{"formula": "SiHI2* dissociation to SiI2* + H* on the Ti5Si3(0001) surface exposing both Si and Ti", "xc": "RPBE//rev-vdW-DF2", "remark": "not checked against measurements; the program warned about an electronic state", "reaction energy (each species adsorbed separately) [eV]": -0.86}
{"formula": "2-propanol adsorbed on bare Pt(111)", "case": "0.94 intact molecules per nm²", "xc": "rev-vdW-DF2", "shortest bond from adsorbate O to surface Pt [Å]": 2.31}
{"formula": "TiN", "sg": "Fm-3m", "case": "Sn on Ti's site", "xc": "r2SCAN", "Bader charge of Sn [e]": 2.22, "magnetic moment of Sn [μB]": 0, "relaxation volume [Å³]": 6.7, "shortest Sn-N distance [Å]": 2.14}
{"formula": "bare InP (110) surface", "case": "reaction Ga(CH3)3(g) → Ga(CH3)2* + CH3* (dissociative adsorption; Ga(CH3)2 goes to the P atom and CH3 to the In atom) at two top atoms that face each other across a trough (bare In and bare P), A_cell = 1.47 nm²", "xc": "HSE06-D3(BJ)//r²SCAN+rVV10", "remark": "r2SCAN+rVV10 missed its lab check on barriers", "activation barrier (from the adsorbed state) [eV]": 0.07, "transition-state energy (relative to the separated reactants) [eV]": -1.25, "reverse barrier [eV]": 0.03, "overall barrier (largest rise from any state to a later one) [eV]": 0.07}
{"formula": "amorphous In2O3 capped with amorphous HfO2", "case": "O atom (bonded to 1 H at 0.98 Å and 3 In at 2.19 to 2.28 Å; bonded to the added H; 3.1 Å into the amorphous In2O3 from the interface) at an In vacancy with added 3 H (charge +6; 3.0 Å into the amorphous In2O3 from the interface) in a stack", "xc": "r²SCAN ΔSCF on HSE06 geometries", "remark": "atoms' shifts narrowly missed their lab check; one small model of the interface; includes a wider rearrangement of the stack; an unsure alignment", "core-level O 1s binding-energy shift (relative to the same atom without the defect) [eV]": 2.67}
{"formula": "In–P bond cleavage in In(OH)2(H2O)-PH2 (a cluster model of InP) by HF in aqueous solution", "case": "2 additional explicit water molecules, 1 M etchant, pathway in which the metal first binds the incoming group", "xc": "ωB97M-V/C-PCM//B3LYP-D4", "remark": "this method missed its lab check; includes the metal's uptake of water; the metal may hold too few waters", "Gibbs energy of the reactant complex relative to the separated reactants (25 °C) [kJ/mol]": -9.2, "Gibbs energy of the first transition state relative to the separated reactants (H transfer, 25 °C) [kJ/mol]": 60.4, "Gibbs energy of the first intermediate relative to the separated reactants (with the bond whole and no new group other than water on the metal, 25 °C) [kJ/mol]": 15.8, "Gibbs energy of the second transition state relative to the separated reactants (In-F forms and In-O breaks, 25 °C) [kJ/mol]": 35.3, "Gibbs energy of the second intermediate relative to the separated reactants (with the bond whole and a new group other than water on the metal, 25 °C) [kJ/mol]": -5.2, "Gibbs energy of the third transition state relative to the separated reactants (In-P breaks, 25 °C) [kJ/mol]": 1.0}
{"formula": "zinc blende Al0.75Sc0.25N co-doped with 8.33% Zn and 8.33% Hf on the cation sites", "case": "zero pressure, one Al28Sc12Hf4Zn4N48 SQS", "xc": "PBEsol", "remark": "the same calculation in HSE06 missed its lab check", "calculated band gap (counting any defect levels) [eV]": 1.92}
{"formula": "amorphous InZnO_x (In/Zn = 5/1)", "case": "O atom (neighbours Zn at 1.88 Å (which has 4 O), In at 2.02 Å (5 O), In at 2.08 Å (6 O); 3.49 Å from the defect) at an O vacancy (charge +2; the missing O was bonded to 4 In; nearest metals In at 2.3 Å, In at 2.7 Å, In at 2.7 Å, In at 2.9 Å and In at 3.5 Å)", "xc": "LAK with a full core hole on r²SCAN geometries", "remark": "such values missed their lab check; a learned potential made the glass; includes a lasting rearrangement of the glass", "shift of the onset of the O K-edge absorption (relative to the same atom without the defect) [eV]": -0.16, "shift of the centroid of the O K-edge absorption (relative to the same atom without the defect) [eV]": 0.04}
{"formula": "reaction Al(CH3CH(CH2)CH3)(MeCp)* → Al(CH3CH(CH2)CH3)* + (MeCp)* on Al-terminated D023-ZrAl3(110)", "xc": "rev-vdW-DF2", "remark": "this method missed its lab check; no saddle, as the path falls straight to the products; the top lies below the separated reactants or products", "energy of the proposed path's top above the adsorbed reactant [eV]": -0.09}
{"formula": "atomic Si adsorbed on Si-terminated Mo3Si(110) precovered with 17.7 Si per nm²", "case": "slab cell with a surface area of 1.35 nm²", "xc": "rev-vdW-DF2", "remark": "the surface itself rearranges; the search may have missed a lower arrangement of the layer", "shortest bond from adsorbate Si to surface Si [Å]": 2.46}
{"formula": "the gas-phase ligand exchange TiI4 + GeH4 → TiHI3 + GeH3I", "xc": "CCSD(T)//ωB97X-D3(BJ)", "remark": "not checked against measurements; its basis overbinds saddles with such heavy atoms, so the barrier is probably too low", "activation enthalpy at 298 K (from separated reactants, singlet path) [kJ/mol]": 126.1}
{"formula": "cubic CdTe", "case": "defect pair of a Na dopant on a Cd site and a Cl dopant on a Te site, charge 0, atom: Te with 3 Cd at 2.79 to 2.81 Å and 1 Na at 3.04 Å, 3.0 Å from the defect", "xc": "HSE06 ΔSCF on r²SCAN geometries", "remark": "such values missed their lab check, which had only other elements", "core-level Te 3d binding-energy shift (relative to the perfect crystal) [eV]": -0.39}
{"formula": "cubic Sc2O3", "case": "H dopant on an O site", "xc": "r²SCAN with HSE06 band edges", "remark": "the host's gap may be too narrow; this method missed its lab check", "transition level above valence band (+1/0) [eV]": 4.91, "transition level below conduction band (+1/0) [eV]": 0.78}
{"formula": "amorphous InGaO_x (In/Ga = 1/1)", "case": "Ga atom (bonded to 6 O; to 5 O without the defect; 3.49 Å from the defect) at interstitial H (charge -1; as a hydroxyl; nearest metals Ga at 2.4 Å, In at 2.7 Å, In at 2.8 Å, Ga at 3.0 Å and Ga at 3.1 Å)", "xc": "HSE06 on r²SCAN geometries", "remark": "such values missed their lab check; a learned potential made the glass; it may ionize in a larger cell; metals trap two of the electrons, and in HSE06 such forms are almost never as stable as charge +1", "quadrupole coupling C_Q of ⁷¹Ga [MHz]": -23.9}
{"formula": "adsorbed CH3CH splitting into adsorbed CH3 and CH on tetragonal MoSi2(110) with Mo/Si termination", "xc": "harmonic transition-state theory on r²SCAN+rVV10//rev-vdW-DF2", "remark": "the same calculation in rev-vdW-DF2 missed its lab check on barriers", "log10 of the forward rate constant in s⁻¹ (200 °C)": 3.4, "log10 of the forward rate constant in s⁻¹ (300 °C)": 5.1, "log10 of the forward rate constant in s⁻¹ (400 °C)": 6.3, "log10 of the backward rate constant in s⁻¹ (300 °C, per site at unit coverages)": -0.3}
{"formula": "gas-phase dissociation TePh2⁻ → TePh⁻ + Ph", "xc": "ωB97M-V//ωB97X-D3(BJ)", "remark": "not checked against measurements; the ion is at best metastable", "dissociation energy at 0 K [eV]": 0.57}
{"formula": "fcc Ir Σ7(321)[-111] symmetric tilt GB with N solute", "case": "interstitial impurity, 3.62 impurity atoms per nm²", "xc": "PBEsol+SOC + Landauer transport", "remark": "the same calculation in r2SCAN missed its lab check on pure metals' clean boundaries; may not be converged", "specific resistance added to the clean boundary's [fΩ m²]": -0.040, "specific resistance [fΩ m²]": 0.703, "mean electron reflection probability [%]": 57.3, "Landauer conductance per area [×10¹⁵ S/m²]": 0.8155}
{"formula": "bare Si0.75Ge0.25(001)-2×1", "case": "band of the Si-H stretch of SiH bonded to Ge and two Si (one mode per cell) at the reacting site after the step GeH4(g) → GeH3* + H* (at the two atoms of one dimer (bare Si and bare Si)), 2.4 nm² per periodic cell", "xc": "PBEsol", "remark": "not checked against measurements; the product may have lower forms", "infrared intensity (per cell, field normal to the surface) [km/mol]": 15}
{"formula": "hexagonal GaN", "case": "Nb dopant on a Ga site, charge +1, spin 1/2, about C1 symmetry, nucleus: Ga with 4 N at 1.93 to 1.96 Å, 3.28 Å from the atom with the most spin, the higher in isotropic coupling's size of 2 such", "xc": "HSE06", "remark": "the isotropic part lacks core polarization", "principal ⁶⁹Ga hyperfine value (smallest in size) [MHz]": 89.1, "principal ⁶⁹Ga hyperfine value (middle in size) [MHz]": 89.6, "principal ⁶⁹Ga hyperfine value (largest in size) [MHz]": 102}
{"formula": "inward O diffusion at stepped Ru(10-15)", "case": "O coverage 14.8 nm⁻² (15 per cell), least strongly bound atom, lowest-energy subsurface site at depth ≤ 2.15 Å → lowest-energy site at depth 2.15–4.3 Å, others stay on the surface", "xc": "RPBE on rescaled rev-vdW-DF2 geometries", "remark": "not checked against measurements", "overall barrier (without zero-point energy) [eV]": 2.42}
{"formula": "m-ZrO2", "case": "defect pair of a Ta dopant on a Zr site and a Ca dopant on a Zr site, charge -2, spin 1/2, about C1 symmetry, nucleus: Ca with 7 O at 2.22 to 2.43 Å, part of the defect, 3.31 Å from the atom with the most spin", "xc": "DD-PBE0 on HSE06 geometries", "quadrupole coupling eQVzz/h of ⁴³Ca [MHz]": -1.60, "net spin on the atom (in its Voronoi cell) [electrons]": 0.001}
{"formula": "clean Cu(111)", "case": "N atom (bonded to H, N and C, and to Cu of the surface) of intact adsorbed tBuNHNH2, surface coverage 1.14 nm⁻²", "xc": "r²SCAN on r²SCAN+rVV10 geometries", "Bader charge of N (ground state) [e]": -0.77, "Bader charge of N (with the core hole, counting its charge) [e]": -0.90, "adsorbate's gain of Bader electrons with the core hole (which overstates the charge transfer)": 0.51}
{"formula": "Si–C bond cleavage in the SiC or SiCO cluster model SiF3-CH2Si(OH)3 by OH⁻ in aqueous solution", "case": "3 extra explicit H2O, [etchant] = 1 M, associative pathway", "xc": "LC-ωPBE-D3(BJ)/SMD//B3LYP-D4", "remark": "this method missed its lab check; the change with temperature is unreliable", "log10 of the Eyring rate per bond in s⁻¹ (80 °C, 1 mol/L of etchant)": -7.8}
{"formula": "bixbyite In2O3", "sg": "Ia-3", "case": "Cd on In's site, charge 0, spin 1/2, on the In site with 6 O at a mean 2.19 Å, about C2 symmetry, nucleus: O with 3 In at 2.15 to 2.20 Å and 1 Cd at 2.25 Å, 2.82 Å from the atom with the most spin, mean of 2 alike", "xc": "PBEsol on HSE06 geometries", "isotropic ¹⁷O hyperfine coupling a [MHz]": -10.5, "axial ¹⁷O hyperfine coupling b (A∥ = a + 2b) [MHz]": -22.8, "quadrupole coupling eQVzz/h of ¹⁷O [MHz]": -0.59, "net spin on the atom (in its Voronoi cell) [electrons]": 0.150}
{"formula": "amorphous SiO2 on amorphous InGaZnO4", "case": "O atom (bonded to 1 S at 1.53 Å and 1 Ga at 1.92 Å with an angle of 131°; bonded to the added S; 3.4 Å into the amorphous InGaZnO4 from the interface) at an O vacancy with added S (charge +6; 2.8 Å into the amorphous InGaZnO4 from the interface) in a stack", "xc": "HSE06 ΔSCF", "remark": "atoms' shifts narrowly missed their lab check; one small model of the interface; includes a wider rearrangement of the stack; an unsure alignment; atoms move off their sites; the passivant doesn't stay bonded at the defect", "core-level O 1s binding-energy shift (relative to the mean line inside the amorphous InGaZnO4 without the defect) [eV]": 2.62}
{"formula": "SiH2I2* → SiH2I* + I* on the Si-terminated CoSi2(111) surface with 1.3 iPr-amd/nm² preadsorbed", "case": "1.49 nm² cell, iPr-amd: N,N'-diisopropylacetamidinate", "xc": "harmonic transition-state theory on r²SCAN+rVV10//rev-vdW-DF2", "remark": "the same calculation in rev-vdW-DF2 missed its lab check on clean surfaces' barriers", "log10 of the forward rate constant in s⁻¹ (200 °C)": 9.8, "log10 of the forward rate constant in s⁻¹ (300 °C)": 10.2, "log10 of the forward rate constant in s⁻¹ (400 °C)": 10.5, "log10 of the backward rate constant in s⁻¹ (300 °C, per site at unit coverages)": -4.9, "log10 of the reaction probability per collision from the gas (300 °C, if the layer doesn't block it)": -2.2}
{"formula": "amorphous oxide with a metal composition of In:Ga:Zn = 4:2:3", "case": "O atom (bonded to 2 In and 1 Ga; 3.62 Å from the defect) at an O vacancy holding one H (charge -1; as H on metal; the missing O was bonded to 2 In and 2 Zn; nearest metals In at 1.7 Å, In at 2.1 Å, Zn at 2.3 Å, Zn at 2.3 Å and In at 3.2 Å)", "xc": "HSE06 on r²SCAN geometries", "remark": "such values missed their lab check; a learned potential made the glass; metals trap two of the electrons, and in HSE06 such forms are almost never as stable as charge +1", "quadrupole coupling C_Q of ¹⁷O [MHz]": -3.74}
{"formula": "an O vacancy near the interface of Al2SiO5 on GaN(0001)", "case": "3.3 Å into the amorphous Al2SiO5 from interface 1, the Ga face, (0001), of GaN against Al2SiO5, at a site bonded to 2 Al + 1 Si", "xc": "TASK", "remark": "one site in one model; one charge is only metastable; includes a wider rearrangement of the stack; not converged with the cell's size; a lower structure may be missing; the same calculation in HSE06 missed its lab check", "transition level above valence band of GaN (+2/+1) [eV]": 4.33}
{"formula": "c-BN", "case": "Ni dopant on a B site, charge +1, spin 1, about Cs symmetry, nucleus: B with 4 N at 1.55 to 1.57 Å, 2.58 Å from the atom with the most spin", "xc": "DD-PBE0 on HSE06 geometries", "isotropic ¹¹B hyperfine coupling a [MHz]": -3.19, "axial ¹¹B hyperfine coupling b (A∥ = a + 2b) [MHz]": 1.12, "quadrupole coupling eQVzz/h of ¹¹B [MHz]": -0.32, "net spin on the atom (in its Voronoi cell) [electrons]": -0.003}
{"formula": "otherwise H-covered Ge(001)-2×1", "case": "reaction Si2H6(g) → SiH3* + SiH3* (dissociative adsorption; SiH3 goes to the Ge atom and SiH3 to the Ga atom) at the two atoms of one dimer (bare Ge and bare Ga), 2.56 nm² cell", "xc": "rev-vdW-DF2//r²SCAN+rVV10", "remark": "r2SCAN+rVV10 missed its lab check on barriers", "activation barrier (from the adsorbed state) [eV]": 0.63, "transition-state energy (relative to the separated reactants) [eV]": 0.27, "reverse barrier [eV]": 1.44, "overall barrier (largest rise from any state to a later one) [eV]": 0.63}
{"formula": "gas-phase reaction Rh(NH2)F5 + NH3 → Rh(NH2)2F4 + HF", "xc": "ωB97X-D3(BJ)", "remark": "spin-contaminated", "reaction entropy at 298 K and 1 bar [J/(mol K)]": -5.9, "zero-point contribution to the reaction enthalpy [kJ/mol]": -6.9}
{"formula": "α-cristobalite SiO2(101) with 4.9 single silanols per nm²", "case": "reaction Zn-O-H* + TiCl4 → Zn-O-TiCl3* + HCl (next cycle's ligand exchange; following O-H* + ZnMe2 → O-ZnMe* + CH4 and then O-ZnMe* + H2O → O-Zn(OH)* + CH4; the grafted Zn is bonded to one O and one OH of the surface), 1.63 nm² cell", "xc": "rev-vdW-DF2//r²SCAN+rVV10", "remark": "not checked against measurements; other bonds change too", "reaction energy (from the separated reactants to the separated products) [eV]": -0.31, "reaction energy (from the separated reactants to the adsorbed products, before desorption) [eV]": -0.60, "desorption energy of the gaseous product [eV]": 0.29}